Simulation summary

At the transition-state theory on r2SCAN+rVV10 level, the reaction C4H10O3P* + H2O → BuPO3H2 + OH* at a full inhibitor layer of butylphosphonic acid (bound by BuPO3H2 → PC4H10O3* + ½ H2; 5.4 per nm²) on bare W(110) (1.48 nm² cell, gas at 10 Pa) (remark: this method missed its lab check on layers' densities and losses; other bonds change too; the loss may only thin the layer) shows a log10 of the net rate per site in s⁻¹ at 150 °C, ignoring competing reactions of -12.3, a log10 of the net rate per site in s⁻¹ at 250 °C, ignoring competing reactions of -8.2, a log10 of the net rate per site in s⁻¹ at 350 °C, ignoring competing reactions of -6.4 and a log10 of the net rate per site in s⁻¹ at 450 °C, ignoring competing reactions of -5.5.

At the transition-state theory on ωB97M-V//r2SCAN+rVV10 level, the reaction O-H* + Mo(cht)(CO)3 → O-Mo(CO)3(cht·H)* (Mo(cht)(CO)3 = tricarbonyl(cycloheptatriene)molybdenum) at a full inhibitor layer of bis(dimethylamino)dimethylsilane (bound by SiMe2(NMe2)2 + H* → SiC4H12N* + C2H7N; 2.1 per nm²) on amorphous SiO2 with 4.1 OH per nm² (1.45 nm² cell, gas at 10 Pa) (remark: not checked against measurements; one patch of a glass that a learned potential made; the product can fall back, so it assumes a further step that takes 1 s; the slab has a lower form; with estimated vibrations) shows a log10 of the net rate per site in s⁻¹ at 150 °C, ignoring competing reactions of -15.5, a log10 of the net rate per site in s⁻¹ at 250 °C, ignoring competing reactions of -15.2 and a log10 of the net rate per site in s⁻¹ at 350 °C, ignoring competing reactions of -15.0.

At the transition-state theory on rev-vdW-DF2//r2SCAN+rVV10 level, the reaction [C2H2N3]* + Hf(NMe2)4 → NMe2* + [C2H2N3]Hf(NMe2)3 (Hf(NMe2)4 = tetrakis(dimethylamido)hafnium) at a full inhibitor layer of 1,2,4-triazole (bound by triazole + NH2* → C2H2N3* + NH3; 3.4 per nm²), less one molecule per cell, on amorphous Si3N4 with 4.3 NH2 and 4.3 NH per nm² (1.16 nm² cell, gas at 10 Pa) (remark: not checked against measurements; its edge-sharing tetrahedra may be unusually reactive; one patch of a glass that a learned potential made; the slab has a lower form; with estimated vibrations) shows a log10 of the net rate per site in s⁻¹ at 150 °C, ignoring competing reactions of -16.6, a log10 of the net rate per site in s⁻¹ at 250 °C, ignoring competing reactions of -14.5 and a log10 of the net rate per site in s⁻¹ at 350 °C, ignoring competing reactions of -13.0.

At the transition-state theory on rev-vdW-DF2//r2SCAN+rVV10 level, the reaction Hf(OtBu)4 → C16H35HfO4* + H* (by C-H scission; Hf(OtBu)4 = tetrakis(tert-butoxo)hafnium) at a full inhibitor layer of 3-hexyne (bound by hexyne → C6H9* + ½ H2; 3.2 per nm²), less one molecule per cell, on Ru(0001) (clean surface) (1.57 nm² supercell, gas pressure 10 Pa) (remark: not checked against measurements; assumes that the H is carried off; with estimated vibrations) shows a log10 of the net rate per site in s⁻¹ at 150 °C, ignoring competing reactions of -14.4, a log10 of the net rate per site in s⁻¹ at 250 °C, ignoring competing reactions of -12.8 and a log10 of the net rate per site in s⁻¹ at 350 °C, ignoring competing reactions of -11.6.

According to transition-state theory on optB88-vdW//r2SCAN+rVV10, the reaction O-H* + HfI4 → O-HfI3* + HI on amorphous HfO$_2$ with 6.7 OH per 100 Å² of surface (1.19 nm² supercell, gas pressure 10 Pa) (remark: r2SCAN+rVV10 missed its lab check on sticking probabilities; one patch of a glass that a learned potential made; with estimated vibrations) has a log10 of the net rate per site in s⁻¹ at 150 °C, ignoring competing reactions of 4.0, a log10 of the net rate per site in s⁻¹ at 250 °C, ignoring competing reactions of 3.9, a log10 of the net rate per site in s⁻¹ at 350 °C, ignoring competing reactions of 3.9 and a log10 of the net rate per site in s⁻¹ at 450 °C, ignoring competing reactions of 3.9.

At the transition-state theory on HSE06-D3(BJ)//r2SCAN+rVV10 level, the reaction iPrOH → OiPr* + H* (by O-H scission; iPrOH = isopropanol) on amorphous Al$_2$O$_3$ with 7.2 OH per 100 Å² of surface (1.11 nm² supercell, gas pressure 10 Pa) (remark: r2SCAN+rVV10 missed its lab check on sticking probabilities; one patch of a glass that a learned potential made; the product can fall back, so it assumes a further step that takes 1 s; the product is barely a minimum; the slab has a lower form; with estimated vibrations) shows a log10 of the net rate per site in s⁻¹ at 150 °C, ignoring competing reactions of -6.8, a log10 of the net rate per site in s⁻¹ at 250 °C, ignoring competing reactions of -7.9, a log10 of the net rate per site in s⁻¹ at 350 °C, ignoring competing reactions of -8.9 and a log10 of the net rate per site in s⁻¹ at 450 °C, ignoring competing reactions of -9.6.

At the transition-state theory on optB88-vdW//r2SCAN+rVV10 level, the reaction Mo(NtBu)2(NMe2)2 → Mo(NtBu)(NMe2)2* + NtBu* (Mo(NtBu)2(NMe2)2 = bis(tert-butylimido)bis(dimethylamido)molybdenum) at a full inhibitor layer of 3-hexyne (bound by hexyne → C6H9* + ½ H2; 3.3 per nm²), less one molecule per cell, on Mo(110) (clean surface) (1.54 nm² supercell, gas pressure 10 Pa) (remark: not checked against measurements; a higher saddle may lie on the way; from a constrained structure, not a true saddle; the inhibitors move aside, over an unknown barrier; the product can fall back, so it assumes a further step that takes 1 s; with estimated vibrations) shows a log10 of the net rate per site in s⁻¹ at 150 °C, ignoring competing reactions of -33.4, a log10 of the net rate per site in s⁻¹ at 250 °C, ignoring competing reactions of -28.3 and a log10 of the net rate per site in s⁻¹ at 350 °C, ignoring competing reactions of -24.9.

According to transition-state theory on r2SCAN+rVV10, the reaction HfCl4 → HfCl3* + Cl* on clean C54-TiSi$_2$(001) (1.57 nm² supercell, gas pressure 10 Pa) (remark: this method missed its lab check on sticking probabilities; an unconfirmed saddle; other bonds change too; the product can fall back, so it assumes a further step that takes 1 s; the product is barely a minimum; the saddle may be that of another motion; the slab has a lower form; with estimated vibrations) has a log10 of the net rate per site in s⁻¹ at 150 °C, ignoring competing reactions of -0.9, a log10 of the net rate per site in s⁻¹ at 250 °C, ignoring competing reactions of -0.6, a log10 of the net rate per site in s⁻¹ at 350 °C, ignoring competing reactions of -0.5 and a log10 of the net rate per site in s⁻¹ at 450 °C, ignoring competing reactions of -0.4.

According to transition-state theory on optB88-vdW//r2SCAN+rVV10, the reaction Si-H* + Si(nPr)(OMe)3 → Si-OMe* + SiH(nPr)(OMe)2 (Si(nPr)(OMe)3 = trimethoxy(propyl)silane) on H-terminated Si(100)-(2×1), one H per surface dimer atom (1.18 nm² supercell, gas pressure 10 Pa) (remark: r2SCAN+rVV10 missed its lab check on sticking probabilities) has a log10 of the net rate per site in s⁻¹ at 150 °C, ignoring competing reactions of -12.5, a log10 of the net rate per site in s⁻¹ at 250 °C, ignoring competing reactions of -10.9, a log10 of the net rate per site in s⁻¹ at 350 °C, ignoring competing reactions of -9.9 and a log10 of the net rate per site in s⁻¹ at 450 °C, ignoring competing reactions of -9.1.

At the transition-state theory on r2SCAN+rVV10 level, the reaction MoCl5 → MoCl4* + Cl* at a full inhibitor layer of thiophene (bound by thiophene → C4H3S* + ½ H2; 3.9 per nm²) on clean TiN(100) (1.78 nm² supercell, gas pressure 10 Pa) (remark: not checked against measurements; no saddle was found; the product can fall back, so it assumes a further step that takes 1 s; the products lie above the transition state; with estimated vibrations) shows a log10 of the net rate per site in s⁻¹ at 250 °C, ignoring competing reactions of -9.6, a log10 of the net rate per site in s⁻¹ at 400 °C, ignoring competing reactions of -7.4 and a log10 of the net rate per site in s⁻¹ at 550 °C, ignoring competing reactions of -6.1.

According to transition-state theory on optB88-vdW//r2SCAN+rVV10, the reaction HfCp(NMe2)3 → C11H22HfN3* + H* (by C-H scission; HfCp(NMe2)3 = (cyclopentadienyl)tris(dimethylamido)hafnium) at a full inhibitor layer of ethanethiol (bound by EtSH → C2H5S* + ½ H2; 6.1 per nm²), less one molecule per cell, on Cu(111) (clean surface) (1.48 nm² supercell, gas pressure 10 Pa) (remark: not checked against measurements; a product has no bond to the surface, and might desorb; assumes that the H is carried off; the inhibitors move aside, over an unknown barrier; with estimated vibrations) has a log10 of the net rate per site in s⁻¹ at 150 °C, ignoring competing reactions of -10.6, a log10 of the net rate per site in s⁻¹ at 250 °C, ignoring competing reactions of -9.1 and a log10 of the net rate per site in s⁻¹ at 350 °C, ignoring competing reactions of -8.0.